{"compound": "a single Co adatom at a B step (with a triangular microfacet) of Co(0001)", "method": "RPBE", "remark": "the same calculation in r2SCAN+rVV10 missed its lab check on metal adatoms", "atomic adsorption energy at the ascending step edge, relative to the free atom (negative if bound) [eV]": -3.946}
{"compound": "4H-SiC", "space_group": "P63mc", "system": "Ga on Si's site, 4H polytype, hexagonal (h) Si site, charge -1", "method": "GGA-PBEsol", "remark": "from a small supercell, whose images affect the defect strongly", "on-site force constant of Ga along the softest direction [eV/Å²]": 17.6, "middle eigenvalue of the on-site force-constant matrix of Ga [eV/Å²]": 18.3, "largest eigenvalue of the on-site force-constant matrix of Ga [eV/Å²]": 18.3}
{"compound": "the gas-phase reaction Ti(NMe2)4 + H2O → Ti(NMe2)3(OH) + HNMe2", "method": "r²SCAN-D4//PBE0-D3(BJ)", "remark": "not checked against measurements; the barrier from the reactants' complex may be much higher", "single-step enthalpy barrier at 298 K from separated reactants [kJ mol⁻¹]": -7.1}
{"compound": "interstitial H2O (molecular or as 2 OH) in amorphous InGaZnO4 quenched at 3 K/ps", "system": "at a site beside a void where it rests at charge 0 as two hydroxyls, with O bonded to Ga at 1.90 Å, In at 2.29 Å, and O bonded to Ga at 1.99 Å, Ga at 2.05 Å, Zn at 2.21 Å", "method": "DD-PBE0", "remark": "a learned potential made the glass; not checked against measurements, and a related check on crystals missed; one site in one model", "ΔE(molecule → 2 OH) [eV]": -0.41}
{"compound": "amorphous SiN:H network in which H makes up 20% of the atoms (Si44N62H26 cell)", "system": "reaction Si-H + HBr → Si-Br + H2 of one molecule with one Si-H bond, scissile bond 1.48 Å, one site picked for a low-lying TS, Si reaction center bound to H (1.48 Å), N (1.74 Å), N (1.75 Å) and N (1.78 Å), departing H bound to 1 Si", "method": "transition-state theory on r²SCAN+rVV10", "remark": "not checked against measurements; the glass is a bond-switching model; may be several orders of magnitude too high; no tunnelling or back reaction", "intrinsic rate constant at 25 °C with the molecule in place at the bond (log10 of the value in s⁻¹)": -12.6, "decadic logarithm of the rate in s⁻¹, normalised per bond, with the dissolved molecules in equilibrium with 1 bar of gas at 25 °C": -12.6}
{"compound": "bare tungsten(110)", "system": "reaction HfCp(NMe2)3 → C11H22HfN3* + H* (by C-H scission; HfCp(NMe2)3 = (cyclopentadienyl)tris(dimethylamido)hafnium) at a full inhibitor layer of 2,2,6,6-tetramethyl-3,5-heptanedione (enol) (bound by Hthd → C11H19O2* + ½ H2; 1.3 per nm²), supercell area 1.48 nm², p_gas = 10 Pa", "method": "transition-state theory on optB88-vdW//r²SCAN+rVV10", "remark": "not checked against measurements; a product has no bond to the surface, and might desorb; assumes that the H is carried off; with estimated vibrations", "log10 of the net turnover frequency in s⁻¹ at 150 °C, neglecting competing reactions": -7.9, "log10 of the net turnover frequency in s⁻¹ at 250 °C, neglecting competing reactions": -7.7, "log10 of the net turnover frequency in s⁻¹ at 350 °C, neglecting competing reactions": -7.6}
{"compound": "electron-impact dissociative attachment of HfOF2 gas forming HfF2 and O⁻", "method": "CCSD(T)//ωB97X-D3(BJ)", "remark": "not checked against measurements; the spin-orbit correction may lower a closed shell slightly too much", "thermodynamic threshold energy at 0 K [eV]": 5.35}
{"compound": "tetragonal (P42/nmc) phase of ZrO2 doped with Ca on 3.12% of cation sites, with 1.56% of the O sites vacant for charge compensation", "system": "Zr31CaO63 SQS supercell, one configuration, matched to the polar phase's (111) plane at 0% biaxial strain, own lowest-energy orientation", "method": "r²SCAN", "remark": "the same calculation in r2SCAN+rVV10 missed its lab check", "energy referenced to the polar Pca21 film [meV per formula unit]": 19.4}